Task: estimate the HSEsol result for Mg₃Zn₈Ga intermetallic (space group Cm).
Answer: D(E) averaged from about 0.4 eV below to about 0.4 eV above EF 0.244 states/eV per atom

Q: What does r2SCAN+D3(BJ) give for a neutral Mg-on-Al antisite (site 2 of 3) in Ca2MgAu3Al4 (space group P-4m2) (30-atom cell)?
A: The D(E) averaged from about 0.4 eV below to about 0.4 eV above EF is 0.465 states/eV per atom.